Simulation summary

| formula | system | theory | total charge on the outer waters from IAO population analysis [e] |
|---|---|---|---|
| [Ag(C₃H₄N₂)₂]⁺(aq) | linear, singlet, ligand bound by 2 ring N, protonated at ring N ×2; ligand, in any protonation state: imidazole | ωB97M-V/SMD//B3LYP-D4 with 12 explicit outer waters | 0.13 |